Simulation summary

Q: What does r2SCAN meta-GGA give for RuSbTe [#4]?
A: The 5s-projected electron count per Te site in the occupied bands is 1.7, the occupied Te 5s band center relative to the valence band maximum is -11.75 eV, the 5p-projected electron count per Te site in the occupied bands is 4.0 and the occupied Te 5p band center relative to the valence band maximum is -3.58 eV.

Q: What does r2SCAN+rVV10 give for C<sub>14</sub>H<sub>17</sub>N<sub>3</sub>O<sub>4</sub>S [#2]?
A: The effective mass of holes at 17° to the b-axis is 3.0 m_0 and the hole effective mass at 12° from [011] is 12 m_0.

Q: What does r2SCAN meta-GGA give for PtSc<sub>2</sub>Se [#63]?
A: The 3d-projected electron count per Sc site in the occupied bands is 1.8, the Sc 3d-band center vs. E<sub>F</sub> (occupied states) is -2.81 eV, the 5d-projected electron count per Pt site in the occupied bands is 9.0, the Pt 5d-band center vs. E<sub>F</sub> (occupied states) is -3.62 eV, the 4p-projected electron count per Se site in the occupied bands is 4.8 and the Se 4p-band center vs. E<sub>F</sub> (occupied states) is -4.69 eV.

Q: What does HSE06 hybrid DFT give for Rh<sub>5</sub>Sb<sub>5</sub>V<sub>4</sub> [#82]?
A: The calculated direct band gap is 1.42 eV, the calculated band gap in the presence of spin-orbit coupling is 1.22 eV and the calculated SOC-corrected minimum direct gap is 1.40 eV.

Task: estimate the r2SCAN meta-GGA result for Ge<sub>2</sub>Ni<sub>4</sub>Sc<sub>2</sub>Si<sub>2</sub>Zr [#71].
Answer: interband ε<sub>2</sub> at 0.5 eV 32, interband ε<sub>2</sub> at 0.75 eV 21, interband ε<sub>2</sub> at 1 eV 29, interband ε<sub>2</sub> at 1.25 eV 28, interband ε<sub>2</sub> at 1.5 eV 23 and interband ε<sub>2</sub> at 2 eV 18

Q: What does r2SCAN meta-GGA give for YbCuSi [P63/mmc]?
A: The Yb spin moment magnitude (with SOC) is 0.26 μB.

Q: What does r2SCAN meta-GGA give for Rh4Ga3Ge [P4/mmm]?
A: The resistivity–mean free path product along the worst axis is 17.8 ×10⁻¹⁶ Ω m².

Q: What does r2SCAN meta-GGA give for Pd2ZrSb [P63/mmc]?
A: The L* is 73, the a* (CIELAB colour) is 4, the color parameter b* is -1 and the chroma C* is 4.

Task: estimate the r2SCAN meta-GGA result for Ir<sub>2</sub>NiZn<sub>5</sub> [#139].
Answer: real permittivity ε′ at 633 nm -8.6 and dielectric loss factor ε″ at 633 nm wavelength 19

Task: estimate the r2SCAN meta-GGA result for B<sub>2</sub>NiPt<sub>3</sub> [#12].
Answer: spectral reflectance R(λ) at 450 nm 47 %, spectral reflectance R(λ) at 550 nm 50 %, spectral reflectance R(λ) at 633 nm 57 % and spectral reflectance R(λ) at 650 nm 58 %

Q: What does r2SCAN meta-GGA give for SmRu2Si2 [I4/mmm]?
A: The interband ε<sub>2</sub> at 3 eV is 10 and the interband ε<sub>2</sub> at 5 eV is 10.

Task: estimate the r2SCAN meta-GGA result for Na2WTe4O12 [C2/c].
Answer: m<sub>h</sub> at 4° to the (001) plane normal 1.5 m_0, hole effective mass m<sub>h</sub>* at 4° from [100] 6.2 m_0 and effective mass of holes in the b direction 6.7 m_0

Q: What does r2SCAN+rVV10 give for RbTl2UBr8 [P2/m]?
A: The magnetic moment is 0.00 μB per atom.

Task: estimate the r2SCAN meta-GGA result for Au<sub>5</sub>Sb<sub>2</sub>Sn [#11].
Answer: Sn-site V<sub>zz</sub> -8.39 ×10²¹ V/m², Sn-site field-gradient asymmetry parameter 0.74, Sb-site V<sub>zz</sub> 3.67 ×10²¹ V/m², Sb-site field-gradient asymmetry parameter 0.99, absolute value of the nuclear quadrupole coupling constant of antimony 48.2 MHz and highest NQR transition frequency for Sb 12.8 MHz

Task: estimate the r2SCAN meta-GGA result for Fe<sub>2</sub>Zn [#164].
Answer: Fe-site V<sub>zz</sub> -1.42 ×10²¹ V/m², Fe-site field-gradient asymmetry parameter 0.00, Zn-site V<sub>zz</sub> 2.98 ×10²¹ V/m², Zn-site field-gradient asymmetry parameter 0.00, absolute value of the nuclear quadrupole coupling constant of zinc 8.78 MHz and highest NQR transition frequency for Zn 2.63 MHz

Task: estimate the r2SCAN + SOC result for CsLaO<sub>8</sub>Se<sub>2</sub> [#147].
Answer: VB spin splitting 0.00 meV, spin-splitting coefficient α<sub>VB</sub> 0.00 eV Å, SOC-induced conduction-band spin splitting 0.00 meV and spin-splitting coefficient α<sub>CB</sub> 0.00 eV Å

Q: What does r2SCAN + SOC give for ordered K<sub>2</sub>AuI<sub>0.5</sub>Br<sub>0.5</sub> [#10]?
A: The VB spin splitting is 0.00 meV, the spin-splitting coefficient α<sub>VB</sub> is 0.00 eV Å, the SOC-induced conduction-band spin splitting is 0.00 meV and the spin-splitting coefficient α<sub>CB</sub> is 0.00 eV Å.

Q: What does r2SCAN meta-GGA give for Cr3Ga [Pm-3n]?
A: The K<sub>0</sub> is 92 GPa.

Task: estimate the r2SCAN meta-GGA result for Br<sub>2</sub>K<sub>2</sub>N<sub>4</sub>O<sub>8</sub>Pt [#14].
Answer: K<sub>0</sub> 19 GPa

Q: What does r2SCAN meta-GGA give for H<sub>5</sub>LaRu [#71]?
A: The electron m* (∥ a) is 0.16 m_0, the electron effective mass along b is 3.6 m_0 and the m<sub>e</sub>* along c is 8.8 m_0.

Q: What does r2SCAN+rVV10 give for CeIIr [#164]?
A: The Ce spin moment magnitude (with SOC) is 0.97 μB.

Q: What does r2SCAN meta-GGA give for Ca<sub>2</sub>PdRh<sub>3</sub>Sn<sub>4</sub> [#115]?
A: The mean Bader basin volume V<sub>Bader</sub> of Ca is 14.8 Å3, the mean Bader basin volume V<sub>Bader</sub> of Rh is 24.5 Å3, the mean Bader basin volume V<sub>Bader</sub> of Pd is 22.4 Å3 and the mean Bader basin volume V<sub>Bader</sub> of Sn is 22.6 Å3.

Task: estimate the r2SCAN+rVV10 result for As<sub>2</sub>CrRb<sub>2</sub> [#72].
Answer: ΔE<sub>f</sub> -0.46 eV/atom

Task: estimate the r2SCAN meta-GGA result for ReSc<sub>3</sub>Te<sub>2</sub>Y<sub>3</sub> [#189].
Answer: ⟨ε<sub>2</sub>^inter⟩ (800–2500 nm) 29